Compound  Symmetry  Case  Theory  Remark  Result
marcasite-type OsTe<sub>2</sub>  -  As<sub>Te</sub>  r2SCAN with HSE06 band edges  -  transition level above valence band (+1/0) 0.23 eV; transition level below conduction band (+1/0) 0.90 eV; transition level above valence band (0/-1) 0.27 eV; transition level below conduction band (0/-1) 0.86 eV
TeSe  P1  Va<sub>Te</sub>, 1a (0, 0, 0)  DD-RSH-CAM  further charges may be stable  transition level above valence band (+2/0) 0.18 eV; transition level below conduction band (+2/0) 0.71 eV
wurtzite-stannite CZTS  -  Er incorporated on the Cu sublattice  hybrid DFT (HSE06)  further charges may be stable; 4f levels left out  transition level above valence band (+2/0) 0.63 eV; transition level below conduction band (+2/0) 0.59 eV
Sr2PO3N  Pnma  N on O's site, site 8d at 0.23 0.53 0.33  hybrid DFT (HSE06)  -  transition level above valence band (+1/0) 0.73 eV; transition level below conduction band (+1/0) 4.52 eV; transition level above valence band (0/-1) 1.37 eV; transition level below conduction band (0/-1) 3.88 eV
C<sub>3</sub>H<sub>12</sub>NNaO<sub>8</sub>P<sub>2</sub>  P-1  Cl<sub>O</sub>, lattice site 2i, frac. coords [0.36, 0.3, 0.97]  hybrid DFT (HSE06)  -  transition level above valence band (+1/-1) 3.39 eV; transition level below conduction band (+1/-1) 3.29 eV
CaAgSb  Pnma  Sn on Sb's site  hybrid DFT (HSE06)  -  transition level above valence band (0/-1) 0.00 eV; transition level below conduction band (0/-1) 0.42 eV
Cu<sub>2</sub>CdGeTeS<sub>3</sub>  Cm  Va<sub>Cd</sub>  hybrid DFT (HSE06)  -  transition level above valence band (0/-2) 0.32 eV; transition level below conduction band (0/-2) 0.88 eV
ScVO<sub>4</sub>  Cmcm  Va<sub>V</sub>  hybrid DFT (HSE06)  further charges may be stable  transition level above valence band (+2/+1) 1.75 eV; transition level below conduction band (+2/+1) 2.88 eV; transition level above valence band (+1/0) 1.93 eV; transition level below conduction band (+1/0) 2.70 eV; transition level above valence band (0/-1) 2.82 eV; transition level below conduction band (0/-1) 1.81 eV
AlN  -  (C<sub>N</sub>–Ca<sub>Al</sub>) defect complex  PBE0  -  transition level above valence band (0/-1) 1.74 eV; transition level above valence band (-1/-2) 3.66 eV
ordered Mg<sub>0.5</sub>Hg<sub>0.5</sub>Se  P3m1  Va<sub>Mg</sub>  r2SCAN+rVV10 with HSE06 band edges  -  transition level above valence band (+2/-1) 0.39 eV; transition level below conduction band (+2/-1) 0.76 eV; transition level above valence band (-1/-2) 0.63 eV; transition level below conduction band (-1/-2) 0.51 eV
LiCa<sub>7</sub>Ge<sub>3</sub>H<sub>3</sub>  Pnma  As<sub>Ge</sub>, crystallographic site 4c, frac. coords. [0.39, 0.25, 0.42]  hybrid DFT (HSE06)  -  transition level above valence band (+1/0) 1.23 eV; transition level below conduction band (+1/0) 0.01 eV
ScPSe<sub>3</sub>S  P-1  F<sub>Se</sub>, lattice site 2i, frac. coords [0.12, 0.54, 0.79]  hybrid DFT (HSE06)  further charges may be stable  transition level above valence band (+1/-1) 1.22 eV; transition level below conduction band (+1/-1) 0.78 eV